Simulation summary

r2SCAN+rVV10 run on (331) cubic intermetallic Nb₃W surface in Fm3̄m, cubic finished: work function = 4.26 eV
DFT (r2SCAN) run on (113) tetragonal strontium zinc germanide SrZn₄Ge₃ surface in P4/mmm, tetragonal finished: work function = 3.97 eV